Simulation summary

orthorhombic ordered Hf₀.₂₅Ti₀.₇₅O₂ in Immm by DFT (PBEsol) → average distance between Hf and its 6 nearest neighbours 2.054 Å